First-principles data

MoRuGe4 (molybdenum ruthenium germanide) in P21/m, No. 11, (0 1 0) face, 5.2 Å thick film; PET-OMAD-S (machine-learned potential); surface energy σ: 1.60 J m-2
Ba-Ir-In compound BaIrIn2 in Cmcm, No. 63, (0 0 1) face, 4.0 Å thick film; HSE03+SOC (remark: doubtful: it includes the strain energy of another functional's geometry); surface energy σ: 0.82 J m-2
Ti-Co-Al compound Ti5Co4Al in P4/mmm, No. 123, (1 1 0) face, 6.1 Å thick film; PBEsol; calculated electronic band gap: 0.00 eV
titanium trialuminide (TiAl3) in I4/mmm, No. 139, point defect Bi_Ti (site 2 of 2), x_Bi = 25%; r2SCAN; a: 3.896 Å; cell parameter along the c axis: 36.72 Å; mean distance between the dopant and its 12 nearest neighbours: 3.403 Å; change in cell volume per atom: 11.70 %
Pt-Pd-Sn compound Pt2Pd2Sn in C2/m, No. 12; LDA (VWN); density of states N(E) averaged over approximately E_F ± 0.2 eV: 0.623 states/eV per atom
Al2PAs in Pca21, (100) surface, 13.6 Å film; sX-LDA; ionization potential (IP): 5.92 eV
MoVS3Se in Cm, sheet, 1 layer; rVV10; formation energy from the elements: -0.77 eV atom⁻¹
Mg-Ni-Cu compound Mg2NiCu in Fm-3m, No. 225, (1 1 0) face, 8.7 Å thick film; PBEsol; density of states N(E) averaged over approximately E_F ± 0.2 eV: 0.510 states/eV per atom